{"compound": "MgPd5Al4", "space_group": "P4/mmm", "method": "GGA-PBEsol", "frequency of the lowest Γ-point optical mode (negative values denote imaginary frequencies) [cm^-1]": 61.31}